DFT results

DFT-r2SCAN gives trigonal Al3As2InP2 (P3m1, no. 156) a formation energy of -0.58 eV/atom.

DFT-PBEsol gives orthorhombic Co6NbTa (Pmm2, no. 25) a formation energy of -0.18 eV/atom.

DFT-HSE06 predicts that Fe2Co2In (R-3m) (remark: doubtful: it includes the strain energy of another functional's geometry) has a formation energy of -0.07 eV/atom.

DFT-HSE06 gives cubic SiU3 a formation energy of -0.24 eV/atom. Experiment gives SiU3 (I4/mcm) a formation enthalpy of -22 kcal/mol (298 K).

optB88-vdW predicts that tetragonal CoSi2Ti2 (P4/mbm, no. 127) has a formation energy of -0.69 eV/atom.

MACE-MPA-0 (machine-learned potential) predicts that trigonal C2Hf3Te2Zr (P3m1, no. 156) has a formation energy of -0.92 eV/atom.

DFT (LDA) predicts that Rb2GeSb2 (Ibam) has a formation energy of -0.31 eV/atom.

DFT-r2SCAN predicts that orthorhombic CaMgMn4O10 (Amm2, no. 38) (remark: not the ground state) has a formation energy of -2.03 eV/atom.